## InSb(110) surface without adsorbates, neutral Sn atom on In's site, 1.80 nm² cell
r2SCAN+rVV10 results
avg. Sn-host bond length (top atomic layer): 2.85 Å
average bond length between Sn in the second atomic layer and its host neighbors: 2.90 Å
⟨d(Sn–host)⟩ for Sn in atomic layer 3: 2.89 Å
average bond length between Sn and its host neighbors in the fourth atomic layer: 2.90 Å
average Sn–host bond length for Sn in the sixth atomic layer: 2.90 Å